First-principles data

Within HSE, a (100) slab of Zn₄ZrHf (space group Immm) (film thickness 8.5 Å) is found to have a vacuum work function of 4.5 eV.
A (110) slab of GaZnRhIr (space group F-43m) (film thickness 4.2 Å) was studied in HSE, where its vacuum work function equals 4.8 eV.
A (11-20) slab of Ni₃Si₄ (space group R-3m) (film thickness 7.2 Å) was studied in GGA-PBEsol, where its vacuum work function equals 5.0 eV.
A (100) slab of IrSrGe₃ (space group I4mm) (film thickness 6.7 Å) was studied in r2SCAN+SOC, where its vacuum work function equals 3.9 eV.
A (11-20) thin film of PbYbLi (roughly 10 Å in thickness, outermost Li sites occupied by Ag) was studied in GGA-PBEsol, where its vacuum work function equals 3.9 eV.
A (100) slab of Mo₃WNb (space group I4mm) (film thickness 6.3 Å) was studied in r²SCAN, where its vacuum work function equals 3.9 eV.
Within r2SCAN+SOC, a (110) slab of Ir₂RuW₃ (space group P4/mmm) (film thickness 7.8 Å) is found to have a vacuum work function of 4.8 eV.
Within r²SCAN, a (100) thin film of NiPt₃ (roughly 8 Å in thickness, outermost Ni sites occupied by Co) is found to have a vacuum work function of 5.4 eV.
Within HISS, a (101) slab of FeMo₂Ta₃ (space group P4/mmm) (film thickness 9.0 Å) is found to have a vacuum work function of 3.5 eV.
Within HSE03, a (100) thin film of IrB (~8 Å thick) is found to have a vacuum work function of 5.2 eV.
A (110) thin film of Ga₂Ba₃ (roughly 12 Å in thickness, outermost Ba sites occupied by Ca) was studied in HSE, where its vacuum work function equals 2.5 eV.
A (101) slab of Rh₄Sc₅La (space group P4/mmm) (film thickness 12.6 Å) was studied in r2SCAN+SOC, where its vacuum work function equals 3.5 eV.
The (110) surface of Sc5Co4Pd (space group P4/mmm) (8.7 Å film) was studied in HSE, where its vacuum work function equals 3.8 eV.
An Al substitutional on Sn (Al_Sn) in a sheet of PtSnSe₄ (x_Al = 25%) was studied in GGA-PBEsol, where its vacuum work function equals 5.7 eV.
A (110) slab of Zn₅Ag₄Pd (space group P4/mmm) (film thickness 8.8 Å) was studied in HSE, where its vacuum work function equals 4.6 eV.
Within HSE03, a (110) slab of SnRuSc₂ (space group P4/mmm) (film thickness 4.5 Å) is found to have a vacuum work function of 3.7 eV.
The (110) surface of Ni2AgSi (space group P4/mmm) (7.7 Å film) was studied in GGA-PBEsol, where its vacuum work function equals 4.6 eV.
A (11-20) slab of BiSnNi (space group R-3m) (film thickness 6.4 Å) was studied in r²SCAN, where its vacuum work function equals 4.6 eV.
Within mBEEF, a (010) thin film of Ga₆NiCo₅ (roughly 12 Å in thickness, a {110} face of the cubic parent, outermost cobalt substituted with ruthenium) is found to have a vacuum work function of 4.9 eV.
A (10-10) thin film of PdZr₆Se₂ (film thickness ~13 Å, plane indexed on the ordered lattice, Ti replacing the outermost Zr atoms) was studied in GGA-PBEsol, where its vacuum work function equals 3.5 eV.
Within r²SCAN, a (110) slab of Cu₂AgY₃ (space group P4/mmm) (film thickness 4.9 Å) is found to have a vacuum work function of 3.2 eV.
Within r²SCAN, the (100) surface of Nb7Mo (space group I4/mmm) (6.9 Å film) is found to have a vacuum work function of 4.7 eV.
Within GGA-PBEsol, a (001) slab of GaInCa₃ (space group Cmcm) (film thickness 5.3 Å) is found to have a vacuum work function of 3.1 eV.
Within HSE, a (100) slab of InAgRbCl₆ (space group C2) (film thickness 6.9 Å) is found to have a vacuum work function of 7.1 eV.